formula; space group; functional; remark; E − E_hcp [meV/atom]
face-centered cubic Ti; -; LDA; doubtful: it includes the strain energy of another functional's geometry; 52.88
γ-Fe; -; revPBE; "not the ground state; doubtful: it includes the strain energy of another functional's geometry"; 41.33
Cu; Fm-3m; LDA; doubtful: it includes the strain energy of another functional's geometry; -8.94
Ru; Im-3m; PET-OMat-S (machine-learned potential); -; 628.0
bcc Hf; -; PBE+SOC; doubtful: it includes the strain energy of another functional's geometry; 181.7